Calculated properties

Compound	Symmetry	Functional	Formation energy from the elements [eV atom⁻¹]	experimental value
Li2B4O7	I41cd	r2SCAN+rVV10	-2.6	formation enthalpy = -2.68 eV/atom (298 K)
NbCs2SCl5	I4mm, No. 107	r2SCAN+rVV10	-1.9	-
SrKSb2O6	Fm-3m, No. 225	DFT-r2SCAN	-2.0	-
Ga2K2As2O7	R-3m, No. 166	r2SCAN+rVV10	-1.8	-
Pt4RhRu2H	I4/mmm, No. 139	DFT-r2SCAN	0.0	-
ZrSiSb	P4/nmm	r2SCAN+rVV10	-0.7	-
CaLi2TeI2	R3m, No. 160	r2SCAN+rVV10	-1.5	-
ordered Ba0.5Sr0.5O	R-3m, No. 166	r2SCAN+rVV10	-2.9	-
Rh2ThGe2	I4/mmm, No. 139	DFT-r2SCAN	-0.9	-
Sn2K	P-3m1, No. 164	DFT-r2SCAN	-0.2	-
MgHF	C2/m, No. 12	DFT-HSE06	-1.9	-
Co3ReLiP12	R-3, No. 148	DFT-r2SCAN	-0.4	-
MoTi3C4	Pm-3m, No. 221	DFT-r2SCAN	-0.8	-
Hg3S3O4	R3m, No. 160	rev-vdW-DF2	-0.6	-
BiBa3N	R3m, No. 160	r2SCAN+rVV10	-1.0	-
Cs4KThP3	C2/m	r2SCAN+rVV10	-0.7	-